DFT results

rev-vdW-DF2 gives SiH$_3$Cl adsorbed on the Cp-precovered, Co/Si-terminated CoSi(100) surface (1.9 Cp/nm²) (simulation cell of 1.56 nm² in the surface plane) (remark: it may split as it lands) a net charge of the adsorbed species by Bader analysis of -0.26 e, a work function change upon adsorption, ΔΦ of 0.13 eV and a highest harmonic vibrational frequency of the adsorbate of 2095 cm⁻¹.